Relaxed structures from a DFT study of a Ga vacancy near the interface of pseudomorphic Al0.5Ga0.5N on GaN(0001)

They can include metastable forms and reference structures, such as a clean host or a free molecule. Learned potentials proposed many of the starting structures, and made any amorphous part.

A periodic cell (Al40Ga119N160, net moment 1 μB), relaxed in HSE06:
319
Lattice="12.7344 0 0 0 11.0283 0 0 0 25.6158" pbc="T T T"
N 0.001 1.841 0.718
N 3.182 1.839 0.678
N 6.372 1.841 0.722
N 9.55 1.838 0.679
N 1.587 4.597 0.675
N 4.78 4.598 0.722
N 7.958 4.594 0.682
N 11.144 4.596 0.724
N 12.73 7.349 0.677
N 3.185 7.352 0.722
N 6.366 7.351 0.681
N 9.552 7.354 0.725
N 1.592 10.111 0.722
N 4.776 10.107 0.674
N 7.961 10.111 0.725
N 11.137 10.11 0.675
Ga 1.591 0.926 1.338
Ga 4.774 0.915 1.322
Ga 7.967 0.923 1.348
Ga 11.14 0.918 1.339
Ga 3.176 3.68 1.323
Ga 6.373 3.679 1.347
Ga 9.548 3.672 1.338
Ga 1.584 6.431 1.333
Ga 4.78 6.437 1.345
Ga 7.955 6.43 1.334
Ga 11.146 6.434 1.349
Ga 3.191 9.192 1.335
Ga 6.364 9.188 1.332
Ga 9.556 9.194 1.347
Ga 12.722 9.186 1.323
Ga 0.004 3.677 1.352
N 1.591 0.923 3.296
N 4.777 0.915 3.282
N 7.962 0.921 3.303
N 11.144 0.916 3.289
N 0.006 3.677 3.297
N 3.178 3.684 3.281
N 6.367 3.677 3.304
N 9.55 3.674 3.297
N 1.588 6.438 3.295
N 4.776 6.436 3.303
N 7.956 6.43 3.296
N 11.143 6.433 3.303
N 3.19 9.191 3.29
N 6.365 9.189 3.294
N 9.55 9.19 3.302
N 12.724 9.189 3.28
Ga 3.174 1.838 3.884
Ga 6.367 1.836 3.926
Ga 9.562 1.836 3.941
Ga 1.586 4.597 3.931
Ga 4.771 4.594 3.926
Ga 7.963 4.593 3.935
Ga 11.149 4.589 3.938
Ga 3.181 7.355 3.926
Ga 6.369 7.352 3.931
Ga 9.55 7.351 3.931
Ga 12.73 7.357 3.93
Ga 1.586 10.119 3.88
Ga 4.776 10.11 3.924
Ga 7.959 10.11 3.928
Ga 11.141 10.117 3.931
Ga 0.003 1.837 3.995
N 3.39 1.958 5.809
N 1.59 9.873 5.807
N 6.37 1.836 5.891
N 9.539 1.834 5.896
N 12.686 1.868 5.881
N 1.583 4.61 5.892
N 4.777 4.603 5.891
N 7.957 4.594 5.894
N 11.137 4.608 5.895
N 3.185 7.347 5.892
N 6.369 7.353 5.892
N 9.543 7.358 5.892
N 12.722 7.353 5.893
N 4.783 10.104 5.891
N 7.953 10.11 5.89
N 11.127 10.113 5.892
Ga 4.809 0.889 6.546
Ga 7.968 0.918 6.524
Ga 11.186 0.939 6.513
Ga 0.003 3.633 6.512
Ga 3.162 3.725 6.538
Ga 6.366 3.675 6.522
Ga 9.558 3.67 6.517
Ga 1.58 6.44 6.523
Ga 4.782 6.435 6.524
Ga 7.96 6.43 6.523
Ga 11.13 6.429 6.523
Ga 3.225 9.176 6.546
Ga 6.378 9.185 6.526
Ga 9.544 9.195 6.524
Ga 12.681 9.188 6.539
N 4.78 0.915 8.491
N 7.953 0.917 8.488
N 11.13 0.918 8.486
N 3.18 3.689 8.487
N 6.363 3.676 8.486
N 9.546 3.677 8.483
N 12.727 3.689 8.488
N 1.588 6.438 8.486
N 4.775 6.436 8.486
N 7.955 6.435 8.484
N 11.134 6.439 8.487
N 3.189 9.187 8.493
N 6.364 9.192 8.486
N 9.546 9.193 8.488
N 12.723 9.189 8.488
N 1.592 0.919 8.761
Ga 6.375 1.841 9.124
Ga 9.545 1.84 9.113
Ga 3.23 1.871 9.128
Ga 12.682 1.868 9.113
Ga 1.58 4.599 9.121
Ga 4.779 4.602 9.122
Ga 7.959 4.597 9.114
Ga 11.133 4.6 9.115
Ga 3.182 7.341 9.124
Ga 12.725 7.346 9.119
Ga 6.369 7.354 9.119
Ga 9.544 7.355 9.12
Ga 1.585 10.053 9.132
Ga 4.779 10.108 9.133
Ga 7.956 10.11 9.122
Ga 11.133 10.118 9.122
N 3.192 1.846 11.085
N 6.362 1.838 11.083
N 9.547 1.841 11.075
N 12.721 1.843 11.087
N 1.591 4.599 11.079
N 4.771 4.596 11.081
N 7.957 4.598 11.074
N 11.134 4.597 11.08
N 3.179 7.351 11.083
N 6.366 7.355 11.076
N 9.543 7.353 11.082
N 12.732 7.354 11.076
N 1.587 10.098 11.092
N 4.775 10.111 11.084
N 7.953 10.109 11.083
N 11.14 10.112 11.079
Ga 1.588 0.923 11.701
Ga 4.776 0.918 11.728
Ga 7.959 0.922 11.709
Ga 11.132 0.919 11.721
Ga 3.178 3.684 11.725
Ga 6.367 3.679 11.709
Ga 9.545 3.676 11.717
Ga 12.73 3.683 11.71
Ga 1.585 6.434 11.721
Ga 4.776 6.436 11.711
Ga 7.954 6.432 11.719
Ga 11.138 6.435 11.708
Ga 3.186 9.188 11.717
Ga 6.365 9.189 11.723
Ga 9.548 9.192 11.71
Ga 12.722 9.186 11.725
N 1.62 0.938 13.658
N 4.744 0.902 13.69
N 7.987 0.938 13.663
N 11.108 0.903 13.688
N 0.028 3.697 13.664
N 3.151 3.662 13.689
N 6.395 3.695 13.662
N 9.517 3.66 13.685
N 1.559 6.418 13.687
N 7.926 6.417 13.686
N 4.804 6.452 13.664
N 11.17 6.453 13.662
N 3.213 9.209 13.667
N 6.335 9.174 13.688
N 9.578 9.209 13.664
N 12.7 9.174 13.689
Ga 0 1.841 14.279
Al 3.179 1.839 14.268
Ga 6.369 1.842 14.283
Al 9.547 1.84 14.268
Al 1.587 4.597 14.269
Ga 4.777 4.598 14.283
Al 7.956 4.596 14.268
Ga 11.141 4.598 14.281
Ga 3.184 7.354 14.284
Al 6.364 7.352 14.269
Ga 9.55 7.355 14.281
Al 12.73 7.352 14.27
Ga 1.591 10.113 14.281
Al 4.773 10.109 14.271
Ga 7.959 10.112 14.283
Al 11.137 10.11 14.269
N 3.149 1.821 16.163
N 9.516 1.821 16.163
N 0.027 1.856 16.237
N 6.394 1.856 16.239
N 1.557 4.578 16.164
N 4.802 4.613 16.239
N 7.924 4.578 16.163
N 11.169 4.613 16.238
N 6.333 7.335 16.164
N 12.7 7.335 16.164
N 3.21 7.37 16.24
N 9.577 7.37 16.238
N 1.618 10.128 16.238
N 4.741 10.092 16.165
N 7.986 10.127 16.239
N 11.108 10.092 16.164
Al 1.595 0.924 16.803
Ga 4.764 0.915 16.808
Al 7.962 0.923 16.803
Ga 11.131 0.915 16.807
Al 0.003 3.68 16.802
Ga 3.172 3.672 16.807
Al 6.371 3.681 16.804
Ga 9.539 3.672 16.807
Ga 1.58 6.429 16.808
Al 4.779 6.438 16.804
Ga 7.948 6.429 16.808
Al 11.145 6.437 16.803
Al 3.187 9.195 16.803
Ga 6.356 9.186 16.808
Al 9.554 9.194 16.803
Ga 12.723 9.186 16.807
N 1.624 0.94 18.696
N 7.991 0.94 18.696
N 0.032 3.697 18.695
N 6.4 3.697 18.697
N 4.808 6.454 18.697
N 11.175 6.454 18.696
N 3.216 9.211 18.696
N 9.583 9.211 18.696
N 4.742 0.902 18.765
N 11.109 0.902 18.764
N 3.151 3.659 18.765
N 9.517 3.659 18.765
N 1.559 6.416 18.765
N 7.926 6.416 18.765
N 6.334 9.173 18.766
N 12.701 9.173 18.765
Ga 0.007 1.844 19.334
Al 3.176 1.836 19.334
Ga 6.374 1.844 19.335
Al 9.544 1.836 19.334
Al 1.584 4.593 19.334
Ga 4.782 4.601 19.335
Al 7.952 4.593 19.335
Ga 11.149 4.601 19.335
Al 6.36 7.35 19.335
Ga 3.19 7.358 19.335
Ga 9.557 7.358 19.335
Al 12.727 7.35 19.334
Ga 1.598 10.115 19.335
Al 4.768 10.107 19.334
Ga 7.966 10.115 19.335
Al 11.135 10.107 19.334
N 3.148 1.819 21.226
N 9.515 1.819 21.225
N 1.556 4.576 21.225
N 7.923 4.576 21.226
N 6.332 7.333 21.226
N 12.698 7.333 21.225
N 4.74 10.09 21.226
N 11.106 10.09 21.225
N 0.029 1.857 21.294
N 6.397 1.857 21.295
N 4.805 4.614 21.295
N 11.172 4.614 21.294
N 3.213 7.371 21.295
N 9.58 7.371 21.295
N 1.621 10.128 21.295
N 7.989 10.128 21.295
Al 1.596 0.923 21.864
Ga 4.765 0.915 21.863
Al 7.964 0.923 21.865
Ga 11.131 0.914 21.863
Al 0.004 3.68 21.864
Ga 3.172 3.672 21.863
Al 6.372 3.681 21.865
Ga 9.54 3.671 21.864
Ga 1.58 6.428 21.862
Al 4.78 6.438 21.865
Ga 7.948 6.428 21.865
Al 11.146 6.437 21.865
Al 3.188 9.194 21.864
Ga 6.357 9.185 21.863
Al 9.555 9.194 21.865
Ga 12.723 9.185 21.863
N 1.627 0.941 23.758
N 4.742 0.901 23.821
N 7.995 0.94 23.759
N 11.108 0.901 23.819
N 0.034 3.698 23.757
N 3.149 3.658 23.821
N 6.403 3.698 23.759
N 9.516 3.657 23.821
N 1.557 6.415 23.819
N 7.925 6.414 23.822
N 4.811 6.455 23.759
N 11.176 6.454 23.759
N 3.218 9.211 23.758
N 6.334 9.171 23.82
N 9.585 9.211 23.758
N 12.699 9.171 23.82
Ga 0.004 1.843 24.386
Al 3.179 1.837 24.395
Ga 6.374 1.843 24.387
Al 9.548 1.837 24.398
Al 1.586 4.595 24.395
Ga 4.782 4.6 24.387
Al 7.956 4.593 24.399
Ga 11.147 4.599 24.39
Al 12.729 7.35 24.395
Ga 3.188 7.355 24.386
Al 6.364 7.351 24.397
Ga 9.556 7.356 24.39
Ga 1.596 10.114 24.386
Al 4.773 10.107 24.393
Ga 7.965 10.114 24.389
Al 11.137 10.109 24.395

A periodic cell (Al40Ga119N160, charge -1, net moment 2 μB), relaxed in HSE06:
319
Lattice="12.7344 0 0 0 11.0283 0 0 0 25.6158" pbc="T T T"
N 0.003 1.843 0.72
N 3.185 1.841 0.669
N 6.372 1.842 0.719
N 9.548 1.84 0.677
N 1.591 4.6 0.67
N 4.781 4.599 0.719
N 7.958 4.595 0.682
N 11.143 4.6 0.722
N -0.001 7.351 0.676
N 3.188 7.353 0.719
N 6.367 7.353 0.68
N 9.553 7.355 0.726
N 1.596 10.112 0.719
N 4.778 10.109 0.67
N 7.962 10.113 0.724
N 11.139 10.108 0.673
Ga 1.605 0.928 1.34
Ga 4.772 0.918 1.336
Ga 11.136 0.917 1.328
Ga 0.008 3.687 1.341
Ga 3.18 3.677 1.336
Ga 9.546 3.674 1.341
Ga 1.589 6.433 1.339
Ga 7.954 6.431 1.341
Ga 3.196 9.193 1.34
Ga 6.363 9.19 1.339
Ga 12.728 9.188 1.328
Ga 7.963 0.925 1.354
Ga 6.371 3.679 1.356
Ga 4.782 6.436 1.354
Ga 11.149 6.438 1.353
Ga 9.556 9.195 1.352
N 1.601 0.926 3.291
N 4.78 0.913 3.275
N 7.963 0.922 3.304
N 11.14 0.916 3.282
N 0.006 3.687 3.288
N 3.179 3.687 3.276
N 6.367 3.677 3.306
N 9.553 3.675 3.299
N 1.591 6.441 3.296
N 4.779 6.437 3.304
N 7.959 6.431 3.299
N 11.147 6.436 3.305
N 3.194 9.194 3.287
N 6.369 9.189 3.296
N 9.555 9.192 3.306
N 12.729 9.192 3.282
Ga 0.016 1.838 3.889
Ga 6.357 1.834 3.948
Ga 9.555 1.837 3.942
Ga 1.601 4.598 3.939
Ga 4.766 4.591 3.948
Ga 7.958 4.592 3.943
Ga 11.148 4.594 3.939
Ga 0.004 7.359 3.942
Ga 3.187 7.36 3.938
Ga 6.368 7.354 3.943
Ga 9.551 7.351 3.937
Ga 1.598 10.126 3.888
Ga 4.778 10.12 3.938
Ga 7.959 10.112 3.937
Ga 11.147 10.113 3.936
Ga 3.197 1.848 3.984
N 3.28 1.898 5.841
N 12.523 1.96 5.806
N 1.59 9.864 5.805
N 6.388 1.833 5.897
N 9.552 1.835 5.899
N 1.599 4.611 5.893
N 4.784 4.62 5.898
N 7.963 4.595 5.898
N 11.142 4.601 5.897
N 12.73 7.348 5.899
N 3.193 7.358 5.896
N 6.375 7.362 5.899
N 9.55 7.352 5.896
N 4.789 10.114 5.892
N 7.965 10.111 5.895
N 11.137 10.105 5.896
Ga 4.727 0.944 6.521
Ga 7.953 0.921 6.536
Ga 3.181 3.629 6.52
Ga 6.356 3.669 6.522
Ga 9.553 3.674 6.532
Ga 1.603 6.439 6.533
Ga 4.783 6.434 6.534
Ga 7.957 6.431 6.531
Ga 11.138 6.432 6.536
Ga 6.37 9.201 6.533
Ga 9.543 9.186 6.535
Ga 11.12 0.891 6.567
Ga 0.027 3.714 6.558
Ga 3.229 9.198 6.559
Ga 12.698 9.181 6.567
N 4.776 0.919 8.488
N 7.957 0.919 8.497
N 11.13 0.915 8.503
N 3.183 3.68 8.488
N 6.366 3.676 8.489
N 9.549 3.675 8.491
N 12.731 3.681 8.5
N 1.591 6.434 8.492
N 4.776 6.435 8.496
N 7.958 6.433 8.49
N 11.138 6.431 8.495
N 3.185 9.187 8.501
N 6.367 9.192 8.492
N 9.548 9.189 8.495
N 12.723 9.181 8.503
N 1.569 0.907 8.629
Ga 0.026 1.817 9.112
Ga 3.138 1.814 9.072
Ga 6.351 1.835 9.117
Ga 9.547 1.839 9.128
Ga 1.6 4.588 9.122
Ga 4.765 4.587 9.116
Ga 7.954 4.593 9.117
Ga 11.141 4.59 9.128
Ga 0.002 7.349 9.128
Ga 3.181 7.354 9.127
Ga 6.365 7.355 9.121
Ga 9.547 7.351 9.126
Ga 1.586 10.144 9.112
Ga 4.771 10.123 9.122
Ga 7.954 10.111 9.126
Ga 11.144 10.11 9.136
N 3.197 1.847 11.087
N 6.364 1.836 11.085
N 9.545 1.839 11.086
N 12.706 1.848 11.108
N 1.591 4.596 11.085
N 4.774 4.596 11.085
N 7.959 4.596 11.08
N 11.133 4.596 11.09
N 3.181 7.346 11.09
N 12.731 7.347 11.086
N 6.369 7.354 11.082
N 9.545 7.351 11.089
N 1.585 10.081 11.109
N 4.776 10.109 11.085
N 7.954 10.107 11.089
N 11.14 10.109 11.092
Ga 1.591 0.919 11.659
Ga 4.764 0.923 11.714
Ga 7.954 0.921 11.709
Ga 11.137 0.922 11.726
Ga 3.181 3.667 11.713
Ga 6.364 3.675 11.704
Ga 9.545 3.674 11.72
Ga 12.732 3.676 11.712
Ga 1.588 6.429 11.72
Ga 4.776 6.431 11.706
Ga 7.953 6.431 11.719
Ga 11.14 6.433 11.711
Ga 3.181 9.189 11.711
Ga 6.36 9.19 11.719
Ga 9.549 9.192 11.712
Ga 12.733 9.185 11.726
N 1.619 0.936 13.652
N 4.746 0.9 13.693
N 7.987 0.936 13.669
N 11.105 0.899 13.699
N 0.028 3.699 13.674
N 3.151 3.663 13.693
N 6.396 3.693 13.665
N 9.517 3.658 13.692
N 1.559 6.417 13.693
N 7.926 6.415 13.691
N 4.805 6.45 13.667
N 11.169 6.451 13.67
N 3.216 9.205 13.673
N 6.336 9.172 13.692
N 9.577 9.207 13.67
N 12.697 9.169 13.699
Ga 0.005 1.837 14.268
Al 3.176 1.835 14.253
Ga 6.365 1.839 14.278
Al 9.547 1.837 14.269
Al 1.59 4.595 14.266
Ga 4.775 4.595 14.277
Al 7.955 4.593 14.266
Ga 11.143 4.596 14.281
Ga 3.185 7.354 14.279
Al 6.364 7.351 14.266
Ga 9.55 7.353 14.281
Al 12.731 7.351 14.269
Ga 1.592 10.116 14.268
Al 4.773 10.109 14.266
Ga 7.958 10.111 14.28
Al 11.138 10.108 14.27
N 3.149 1.819 16.159
N 9.515 1.82 16.168
N 0.027 1.855 16.237
N 6.395 1.856 16.241
N 1.558 4.577 16.167
N 4.804 4.612 16.24
N 7.925 4.577 16.165
N 11.168 4.612 16.243
N 6.334 7.334 16.166
N 12.7 7.332 16.168
N 3.211 7.368 16.242
N 9.577 7.369 16.242
N 1.619 10.126 16.237
N 4.743 10.091 16.166
N 7.986 10.126 16.242
N 11.107 10.09 16.169
Al 1.595 0.922 16.794
Ga 4.763 0.915 16.8
Al 7.962 0.923 16.801
Ga 11.133 0.915 16.801
Al 0.004 3.678 16.797
Ga 3.173 3.669 16.8
Al 6.371 3.679 16.8
Ga 9.54 3.671 16.805
Ga 1.582 6.428 16.804
Al 4.779 6.436 16.8
Ga 7.948 6.428 16.805
Al 11.146 6.436 16.802
Al 3.186 9.194 16.796
Ga 6.356 9.185 16.804
Al 9.554 9.194 16.802
Ga 12.726 9.186 16.801
N 1.625 0.94 18.693
N 7.992 0.939 18.697
N 0.033 3.696 18.695
N 6.401 3.697 18.696
N 4.809 6.454 18.696
N 11.175 6.454 18.697
N 3.217 9.211 18.694
N 9.584 9.21 18.698
N 4.743 0.902 18.763
N 11.11 0.902 18.764
N 3.151 3.658 18.763
N 9.518 3.659 18.766
N 1.559 6.416 18.766
N 7.926 6.415 18.766
N 6.335 9.172 18.765
N 12.702 9.173 18.764
Ga 0.008 1.843 19.33
Al 3.177 1.836 19.329
Ga 6.374 1.844 19.331
Al 9.545 1.836 19.331
Al 1.586 4.592 19.329
Ga 4.783 4.6 19.331
Al 7.953 4.593 19.332
Ga 11.15 4.6 19.332
Al 6.361 7.349 19.332
Ga 3.192 7.358 19.33
Ga 9.558 7.357 19.333
Al 12.728 7.35 19.331
Ga 1.599 10.115 19.329
Al 4.769 10.107 19.329
Ga 7.966 10.115 19.332
Al 11.137 10.107 19.331
N 3.149 1.819 21.221
N 9.516 1.819 21.224
N 1.557 4.576 21.222
N 7.924 4.577 21.224
N 6.333 7.333 21.224
N 12.699 7.333 21.223
N 4.741 10.09 21.222
N 11.107 10.09 21.224
N 0.03 1.857 21.292
N 6.398 1.857 21.292
N 4.806 4.614 21.292
N 11.173 4.614 21.294
N 3.215 7.371 21.292
N 9.581 7.371 21.294
N 1.622 10.128 21.292
N 7.99 10.128 21.293
Al 1.597 0.923 21.861
Ga 4.766 0.915 21.86
Al 7.964 0.923 21.863
Ga 11.133 0.915 21.861
Al 0.005 3.681 21.862
Ga 3.174 3.672 21.86
Al 6.373 3.681 21.863
Ga 9.54 3.672 21.863
Ga 1.582 6.429 21.86
Al 4.781 6.438 21.863
Ga 7.949 6.428 21.865
Al 11.148 6.438 21.864
Al 3.189 9.194 21.862
Ga 6.358 9.185 21.862
Al 9.556 9.194 21.864
Ga 12.725 9.186 21.861
N 1.628 0.941 23.754
N 4.743 0.901 23.815
N 7.995 0.94 23.756
N 11.109 0.901 23.818
N 0.035 3.699 23.756
N 3.151 3.659 23.815
N 6.404 3.699 23.756
N 9.517 3.658 23.819
N 1.559 6.416 23.815
N 7.926 6.415 23.822
N 4.812 6.456 23.756
N 11.178 6.456 23.757
N 3.22 9.212 23.755
N 6.335 9.171 23.818
N 9.586 9.211 23.757
N 12.701 9.172 23.818
Ga 0.007 1.843 24.387
Al 3.182 1.839 24.393
Ga 6.374 1.844 24.389
Al 9.546 1.838 24.398
Al 1.59 4.596 24.394
Ga 4.783 4.6 24.389
Al 7.955 4.594 24.401
Ga 11.147 4.6 24.389
Ga 3.191 7.356 24.388
Al 6.364 7.352 24.4
Ga 9.557 7.357 24.392
Al 12.732 7.351 24.396
Ga 1.599 10.114 24.386
Al 4.774 10.109 24.394
Ga 7.965 10.114 24.391
Al 11.139 10.108 24.394

A periodic cell (Al40Ga119N160, charge -2, net moment 1 μB), relaxed in HSE06:
319
Lattice="12.7344 0 0 0 11.0283 0 0 0 25.6158" pbc="T T T"
N 0.003 1.84 0.718
N 3.184 1.839 0.667
N 6.371 1.841 0.719
N 9.547 1.838 0.677
N 1.59 4.599 0.67
N 4.78 4.598 0.719
N 7.957 4.593 0.682
N 11.143 4.597 0.722
N 12.733 7.349 0.673
N 3.186 7.352 0.717
N 6.366 7.351 0.68
N 9.553 7.353 0.726
N 1.595 10.109 0.711
N 4.776 10.107 0.667
N 7.961 10.111 0.724
N 11.137 10.107 0.67
Ga 4.769 0.915 1.343
Ga 11.138 0.913 1.335
Ga 0.01 3.683 1.349
Ga 3.178 3.674 1.343
Ga 9.547 3.672 1.347
Ga 1.588 6.433 1.349
Ga 7.953 6.43 1.347
Ga 6.359 9.189 1.346
Ga 12.731 9.188 1.342
Ga 1.605 0.919 1.358
Ga 7.962 0.923 1.361
Ga 6.369 3.677 1.363
Ga 4.778 6.436 1.363
Ga 11.152 6.437 1.361
Ga 3.19 9.195 1.356
Ga 9.557 9.194 1.359
N 1.603 0.917 3.29
N 4.779 0.911 3.276
N 7.963 0.92 3.307
N 11.14 0.913 3.283
N 0.007 3.683 3.291
N 3.178 3.687 3.277
N 6.367 3.674 3.309
N 9.552 3.671 3.301
N 1.59 6.441 3.298
N 4.778 6.435 3.305
N 7.957 6.428 3.3
N 11.145 6.431 3.307
N 3.195 9.193 3.284
N 6.369 9.188 3.297
N 9.551 9.188 3.306
N 12.722 9.188 3.276
Ga 0.027 1.824 3.897
Ga 9.559 1.83 3.948
Ga 1.602 4.599 3.945
Ga 7.957 4.588 3.949
Ga 11.151 4.59 3.945
Ga 9.552 7.348 3.942
Ga 6.364 7.353 3.948
Ga 4.768 10.116 3.947
Ga 7.957 10.108 3.944
Ga 11.152 10.105 3.943
Ga 3.185 1.84 3.995
Ga 6.352 1.83 3.955
Ga 4.764 4.591 3.956
Ga 0.005 7.366 3.958
Ga 3.183 7.369 3.956
Ga 1.593 10.11 3.993
N 3.311 1.932 5.841
N 12.518 1.964 5.806
N 1.574 9.961 5.84
N 6.396 1.828 5.903
N 9.555 1.826 5.903
N 1.602 4.611 5.897
N 4.8 4.628 5.903
N 7.966 4.59 5.903
N 11.138 4.589 5.901
N 3.207 7.344 5.904
N 9.546 7.344 5.899
N 12.71 7.323 5.905
N 6.38 7.363 5.901
N 4.78 10.111 5.895
N 7.963 10.103 5.9
N 11.134 10.093 5.897
Ga 4.719 0.938 6.518
Ga 7.957 0.913 6.535
Ga 3.192 3.645 6.521
Ga 6.356 3.664 6.523
Ga 9.556 3.664 6.533
Ga 4.782 6.442 6.535
Ga 7.955 6.429 6.532
Ga 11.139 6.427 6.536
Ga 1.602 6.452 6.523
Ga 0.036 9.203 6.524
Ga 3.14 9.235 6.517
Ga 6.355 9.202 6.531
Ga 9.551 9.181 6.533
Ga 11.132 0.874 6.561
Ga 0.032 3.714 6.559
N 4.778 0.921 8.492
N 7.959 0.918 8.5
N 11.133 0.915 8.503
N 3.188 3.69 8.495
N 6.368 3.675 8.494
N 9.55 3.673 8.495
N 12.731 3.687 8.504
N 1.591 6.436 8.493
N 4.78 6.438 8.502
N 7.958 6.432 8.495
N 11.134 6.429 8.501
N 3.183 9.189 8.495
N 6.366 9.193 8.495
N 9.547 9.188 8.498
N 12.724 9.18 8.496
N 1.575 0.928 8.705
Ga 0.022 1.825 9.116
Ga 3.148 1.825 9.077
Ga 6.353 1.833 9.114
Ga 9.551 1.834 9.124
Ga 1.602 4.594 9.118
Ga 4.769 4.594 9.116
Ga 7.956 4.592 9.116
Ga 11.142 4.593 9.127
Ga 0.002 7.357 9.114
Ga 3.18 7.364 9.113
Ga 6.365 7.358 9.118
Ga 9.548 7.351 9.123
Ga 1.586 10.147 9.081
Ga 4.76 10.119 9.108
Ga 7.954 10.109 9.121
Ga 11.154 10.105 9.123
N 6.368 1.837 11.088
N 9.545 1.84 11.088
N 3.209 1.856 11.102
N 12.698 1.856 11.121
N 1.591 4.598 11.088
N 4.777 4.599 11.09
N 7.96 4.598 11.083
N 11.132 4.598 11.094
N 3.182 7.347 11.089
N 12.73 7.348 11.085
N 6.371 7.356 11.085
N 9.544 7.353 11.091
N 1.585 10.079 11.108
N 4.777 10.111 11.084
N 7.955 10.108 11.091
N 11.14 10.11 11.091
Ga 1.592 0.921 11.629
Ga 4.768 0.923 11.712
Ga 7.956 0.921 11.705
Ga 11.136 0.92 11.724
Ga 3.183 3.673 11.713
Ga 6.365 3.676 11.701
Ga 9.546 3.674 11.717
Ga 12.732 3.68 11.712
Ga 1.589 6.433 11.712
Ga 4.775 6.436 11.701
Ga 7.954 6.432 11.716
Ga 11.142 6.436 11.706
Ga 0.001 9.187 11.716
Ga 3.179 9.192 11.701
Ga 6.359 9.193 11.714
Ga 9.551 9.194 11.707
N 1.62 0.939 13.644
N 4.749 0.9 13.696
N 7.987 0.937 13.67
N 11.104 0.899 13.702
N 0.028 3.702 13.678
N 3.152 3.667 13.697
N 6.397 3.695 13.668
N 9.518 3.659 13.694
N 1.56 6.42 13.693
N 7.927 6.415 13.692
N 4.806 6.453 13.668
N 11.169 6.452 13.67
N 3.218 9.207 13.672
N 6.337 9.173 13.692
N 9.577 9.208 13.67
N 12.696 9.171 13.698
Al 3.175 1.836 14.244
Ga 0.008 1.837 14.258
Ga 6.366 1.839 14.275
Al 9.547 1.837 14.266
Al 1.59 4.599 14.264
Ga 4.775 4.598 14.274
Al 7.955 4.594 14.263
Ga 11.143 4.598 14.278
Ga 3.185 7.356 14.273
Al 6.364 7.353 14.262
Ga 9.551 7.354 14.276
Al 12.731 7.354 14.264
Ga 1.592 10.12 14.256
Al 4.773 10.11 14.262
Ga 7.959 10.112 14.276
Al 11.139 10.108 14.265
N 3.149 1.82 16.155
N 9.515 1.821 16.167
N 0.027 1.856 16.233
N 6.395 1.857 16.241
N 1.558 4.579 16.166
N 4.804 4.613 16.24
N 7.925 4.578 16.165
N 11.168 4.613 16.243
N 6.334 7.335 16.164
N 12.7 7.333 16.166
N 3.212 7.369 16.24
N 9.577 7.37 16.241
N 1.619 10.127 16.232
N 4.744 10.091 16.165
N 7.986 10.127 16.241
N 11.107 10.09 16.167
Al 1.595 0.923 16.788
Ga 4.763 0.916 16.795
Al 7.962 0.923 16.798
Ga 11.134 0.916 16.796
Al 0.004 3.678 16.792
Ga 3.174 3.67 16.794
Al 6.371 3.68 16.797
Ga 9.54 3.672 16.802
Ga 1.582 6.429 16.8
Al 4.779 6.437 16.796
Ga 7.948 6.429 16.801
Al 11.146 6.437 16.798
Al 3.186 9.195 16.791
Ga 6.356 9.186 16.801
Al 9.554 9.194 16.798
Ga 12.726 9.187 16.795
N 1.625 0.94 18.688
N 7.992 0.939 18.694
N 0.033 3.697 18.691
N 6.401 3.697 18.694
N 4.809 6.454 18.693
N 11.175 6.454 18.695
N 3.216 9.211 18.689
N 9.583 9.21 18.695
N 4.743 0.902 18.759
N 11.11 0.902 18.761
N 3.151 3.659 18.759
N 9.518 3.659 18.764
N 1.559 6.416 18.762
N 7.926 6.415 18.763
N 6.335 9.172 18.763
N 12.702 9.173 18.76
Ga 0.008 1.843 19.327
Al 3.177 1.836 19.325
Ga 6.374 1.844 19.329
Al 9.545 1.835 19.329
Al 1.585 4.592 19.326
Ga 4.782 4.601 19.328
Al 7.952 4.593 19.331
Ga 11.15 4.6 19.33
Al 6.361 7.35 19.33
Ga 3.191 7.359 19.328
Ga 9.558 7.358 19.332
Al 12.728 7.351 19.328
Ga 1.599 10.116 19.326
Al 4.768 10.107 19.326
Ga 7.966 10.115 19.331
Al 11.136 10.107 19.328
N 3.148 1.819 21.217
N 9.515 1.819 21.221
N 1.556 4.575 21.218
N 7.924 4.576 21.222
N 6.332 7.332 21.221
N 12.698 7.332 21.219
N 4.74 10.09 21.218
N 11.106 10.09 21.22
N 0.03 1.857 21.287
N 6.398 1.857 21.289
N 4.806 4.614 21.289
N 11.172 4.614 21.29
N 3.214 7.371 21.287
N 9.58 7.37 21.291
N 1.622 10.128 21.286
N 7.989 10.128 21.29
Al 1.597 0.923 21.86
Ga 4.765 0.914 21.86
Al 7.964 0.923 21.864
Ga 11.132 0.914 21.862
Al 0.005 3.68 21.863
Ga 3.173 3.671 21.86
Al 6.372 3.68 21.864
Ga 9.54 3.671 21.864
Ga 1.581 6.428 21.86
Al 4.78 6.437 21.863
Ga 7.948 6.428 21.866
Al 11.148 6.437 21.864
Al 3.189 9.194 21.861
Ga 6.356 9.185 21.863
Al 9.555 9.194 21.864
Ga 12.724 9.185 21.86
N 1.627 0.941 23.749
N 3.22 9.211 23.749
N 4.742 0.9 23.812
N 7.995 0.939 23.754
N 11.108 0.9 23.815
N 0.035 3.698 23.753
N 3.15 3.658 23.812
N 6.403 3.697 23.754
N 9.516 3.657 23.818
N 1.558 6.415 23.811
N 7.925 6.413 23.82
N 4.812 6.455 23.753
N 11.177 6.454 23.755
N 6.335 9.17 23.815
N 9.585 9.21 23.754
N 12.7 9.171 23.812
Ga 0.008 1.842 24.393
Al 3.18 1.837 24.398
Ga 6.373 1.842 24.394
Al 9.546 1.836 24.401
Al 1.589 4.596 24.398
Ga 4.782 4.6 24.394
Al 7.954 4.592 24.405
Ga 11.148 4.599 24.394
Ga 3.189 7.356 24.393
Al 6.362 7.35 24.404
Ga 9.557 7.356 24.397
Al 12.731 7.35 24.4
Ga 1.598 10.113 24.39
Al 4.772 10.107 24.398
Ga 7.964 10.113 24.396
Al 11.139 10.107 24.398
